Calculated properties

HSE gives a nearest-neighbor Zr_Hf–V_O pair in monoclinic hafnium(IV) oxide (at the O site with 4 Hf neighbors (average distance 2.20 Å), spin moment 1 μB in the -1 charge state and 0 μB in the -2 charge state) (remark: the spin is unsure; such energies were too low in their lab check) a vertical defect-to-conduction-band transition energy, initial charge -2 of 0.81 eV. r²SCAN predicts that a vacancy of O in α-Al2O3 (R-3c) (net spin 1 μB at charge -1 and 0 μB at charge -2) (remark: one charge is never the lowest (negative U); one charge would lose its carrier to a band; such energies were too low in their lab check) has a vertical defect-to-conduction-band transition energy, initial charge -2 of 1.44 eV and a photon energy of vertical emission on hole capture at charge -2, if radiative of 5.71 eV. HISS predicts that a nearest-neighbor C_Si–H_i pair in β-trisilicon tetranitride (spin magnetic moments of 0 and 1 μB in charge states -1 and -2, respectively) (remark: it has rearranged away from the named sites; one charge is never the lowest (negative U); such values missed their lab check) has a vertical defect-to-conduction-band transition energy, initial charge -2 of 3.47 eV and a photon energy of vertical emission on hole capture at charge -2, if radiative of 3.16 eV. HSE gives Ga on Si's site next to interstitial H in α-quartz SiO2 (P3221) (net spin 1 μB at charge -1 and 0 μB at charge -2, in a metastable form at charge -2) (remark: it has rearranged away from the named sites; one charge is never the lowest (negative U); the pair isn't bound at some charges; such energies were too low in their lab check) a vertical defect-to-conduction-band transition energy, initial charge -2 of 3.50 eV and a photon energy of vertical emission on hole capture at charge -2, if radiative of 4.32 eV. HISS predicts that V_O in beta-gallium sesquioxide (O site with 3 Ga ligands, mean bond length 1.91 Å, net spin moment 0 μB when the charge is +2 and 1 μB when it is +1, metastable geometry at charge +2) (remark: one charge is never the lowest (negative U); such values missed their lab check) has a vertical defect-to-conduction-band transition energy, initial charge +1 of 3.50 eV. HSE predicts that Re on Ga's site in InGaZnO4 (P2/m) (with its cations ordered, net spin 2 μB at charge +2 and 3 μB at charge +1) (remark: such energies were too low in their lab check) has a vertical defect-to-conduction-band transition energy, initial charge +1 of 1.67 eV and a photon energy of vertical emission on hole capture at charge +1, if radiative of 1.35 eV. HISS gives a nearest-neighbor F_C–V_Si pair in 4H-carborundum (h site of C, k site of Si, net magnetization 0 μB in the -1 charge state and 1 μB in the -2 charge state, -2 charge state in a metastable structure) (remark: such values missed their lab check) a vertical defect-to-conduction-band transition energy, initial charge -2 of 1.41 eV, a photon energy of vertical emission on hole capture at charge -2, if radiative of 2.27 eV and an E_abs for hole photoemission to the valence band from q = -1 (vertical) of 3.65 eV. HSE gives Co_i in elemental silicon (Si) (spin magnetic moments of 2 and 1 μB in charge states +1 and 0, respectively) (remark: the spin is unsure; a lower electronic state was found; such energies were too low in their lab check) a vertical defect-to-conduction-band transition energy, initial charge 0 of 0.20 eV and a photon energy of vertical emission on hole capture at charge 0, if radiative of 0.94 eV.